First-principles data

r2SCAN gives NaTa7Nb2W4Se2 in P4/mmm a magnetic moment of 0.00 μB per atom.

r2SCAN predicts that Pd₂CeBa in No. 59 (remark: the magnetic order is undecided) has a magnetic moment of 0.30 μB per atom.

r2SCAN predicts that Al₄ZnBePtIr₅ in No. 44 has a magnetic moment of 0.00 μB per atom.

r2SCAN predicts that Ba₂SrH₄(CN₂) in No. 127 has a magnetic moment of 0.00 μB per atom.

r2SCAN+rVV10 gives Sr2Au3 in R-3m a magnetic moment of 0.00 μB per atom.

r2SCAN predicts that Zr₃Sc₃Bi₂N₄ in No. 58 has a magnetic moment of 0.00 μB per atom.

r2SCAN gives Y9Zr10N20 in R-3m a magnetic moment of 0.00 μB per atom.

r2SCANh gives Sn7Ge15IrO44(PO4) in P1 a magnetic moment of 0.00 μB per atom.

r2SCAN predicts that LaAg2AlTe4 in I-42m has a magnetic moment of 0.00 μB per atom.

r2SCAN+rVV10 predicts that BaSb₂Te₄ in No. 62 has a magnetic moment of 0.00 μB per atom.

r2SCAN+U predicts that Fe7PtZr8F48 in C2/m (remark: the magnetic order is undecided) has a magnetic moment of 0.06 μB per atom.

r2SCAN+U predicts that CeLiRb₂F₆ in No. 225 (remark: the magnetic order is undecided) has a magnetic moment of 0.10 μB per atom.